r²SCAN gives Ti4PtZn3 in Pmma a states at Fermi level with spin-orbit coupling of 0.61 per eV per atom and a cohesive energy with spin-orbit coupling of 3.95 eV/atom. r²SCAN gives Sr2Au6Si3 in P-62m an absorption of a small sphere in water (400 to 700 nm) of 24 μm²/μm³ and an absorption of a small sphere in water (700 to 1350 nm) of 5.2 μm²/μm³.